First-principles data

crystal	symmetry	functional	result
Co6VSi	No. 123	r²SCAN+SOC	orbital magnetic moment of silicon with spins along c -0.002 μ_B; orbital magnetic moment of silicon with spins along the a axis -0.002 μ_B
D03 Mn3Si	-	PBEsol	minority-spin plasma energy 1.0 eV; Fermi-level DOS of minority-spin electrons 0.093 per eV per atom
La5GaGe2	I4/mcm	r2SCAN	NN Ge–Ge separation 2.77 angstrom; shortest La–Ge distance 3.13 angstrom; shortest La–Ga distance 3.34 angstrom
Pt5AlSi	P4/mmm	r2SCAN	principal component of the electric field gradient at the silicon site 0.64 ×10²¹ V/m²